1. LaZnC (C2/m): DFT (r2SCAN) electrons per atom (filled shells, C 2p) 3.0, band centre from the Fermi level (filled shells, C 2p) -4.31 eV
2. Rb2SiSeS2 (C2/m): r2SCAN+rVV10 electron mass (at 20° from [101]) 0.66 m_e, electron mass (along b) 0.82 m_e, electron mass (at 2° from [10−1]) 2.4 m_e
3. CaPbGeO5 (C2/c): DFT (r2SCAN) energy above hull 3 meV/atom, cohesive energy 4.82 eV/atom, density 6.08 g/cm³, formation energy with spin-orbit coupling -1.911 eV/atom
4. Tl2Hg2Se2S (P-1): r2SCAN+rVV10 energy above hull 61 meV/atom, cohesive energy 2.38 eV/atom, density 8.47 g/cm³, formation energy with spin-orbit coupling -0.246 eV/atom